Calculated properties

Calculations on B substituting for C (next to 3 Hf and 3 Nb) in Hf2Nb2Ti3C7 (R-3m) (4.76% B) with mBEEF yield a N(E) within ~0.4 eV of EF of 0.205 states/eV per atom.
Calculations on the (110) surface of AgAs2 (P21/c) (11.9 Å film) with GGA-PBEsol yield a calculated band gap of 0.00 eV.